yttrium oxyfluoride (space group Pnma), native oxygen interstitial (Oᵢ) | r2SCAN with HSE06 band edges | no-phonon line energy for electron trapping by the defect in charge state 0: 4.49 eV | lattice relaxation energy for electron capture by the 0 charge state: 4.48 eV
Cd₃TeSe₂(100) surface (space group Fdd2), Cd-terminated, with CdTeSe₂ beneath, from the bulk band edges | r2SCAN+rVV10 | electron affinity (EA): 4.8 eV